Computed values

When Pb2S4O6(SO4) (C2) is calculated with PBE, the density is 4.09 g/cm³, the energy above competing phases is 47 meV/atom and the cohesive energy is 4.24 eV/atom.
We ran PBE against the same mixture on K2Be5C3N8 (Pmm2) (compare: mixture) and found that its energy in PBE above the mixture of its competing phases is -19 meV per atom.
When monoclinic Na3RbO2 (P21/m) is calculated with r2SCAN, the formation energy is -1.21 eV/atom.
We ran r2SCAN on tetragonal Fe2CaS4 (I422) and found that its formation energy is -1.05 eV/atom.